DFT results

Calculations on the (11-20) surface plane of GaInAg2Y4 in R-3m, #166 (10.2 Å thin film) with hybrid DFT (HSE06) yield an electron work function of 3.62 eV.
Calculations on the (100) surface plane of Ru3W in I4/mmm, #139 (9.5 Å thin film) with MACE-MPA-0 (machine-learned potential) yield a γ_surf of 2.93 J m⁻².
With PET-OMat-S (machine-learned potential), we obtain for the (11-20) surface of LaPdCuGa in R3m (4.3 Å film) a γ_surf of 0.99 J m⁻².
With hybrid DFT (HSE06), we obtain for Sn2CaS5 in P-1, #2 a lattice constant a of 6.904 angstrom, a length of lattice vector b of 7.137 angstrom, a unit-cell edge length c of 9.049 angstrom, a mass density of 3.704 g/cm^3, an avg. NN distance rNN of 2.469 angstrom and a separation of the closest pair of atoms of 2.379 angstrom.
Calculations on the (010) surface plane of LaO2 in C2/m, #12 (8.2 Å thin film) with DFT (r2SCAN) yield an ionization potential (IP) of 3.86 eV.
Calculations on the (110) surface plane of WNb8 in I4/mmm, #139 (20.8 Å thin film) with DFT (r2SCAN) yield a γ_surf of 2.24 J m⁻².
With DFT (r2SCAN), we obtain for RhMoNbTa in F-43m, #216 a lattice constant a of 6.381 angstrom.
With DFT (PBEsol), we obtain for LaSeS in Cm, #8 a mixing enthalpy with respect to Immm LaSe2 and Immm LaS2 of 16.28 meV per atom.